## amorphous InGaZnO4 quenched at 270 K/ps, Ga atom (neighbours O at 1.91, 1.93, 2.05, 2.10 and 2.12 Å; H at 1.76 Å; nearest metal Ga at 2.99 Å; 1.76 Å from the defect) at an O vacancy holding one H (charge -1; as H on metal; the missing O was bonded to 2 In and 1 Ga; nearest metals Zn at 1.5 Å, In at 1.9 Å, Zn at 2.1 Å, Zn at 2.6 Å and Ga at 3.0 Å)
HSE06 on r²SCAN geometries results
remark: such values missed their lab check; a learned potential made the glass; metals trap two of the electrons, and in HSE06 such forms are almost never as stable as charge +1; includes a lasting rearrangement of the glass
⁷¹Ga quadrupole coupling constant (C_Q): 17.5 MHz
EFG asymmetry parameter η: 0.50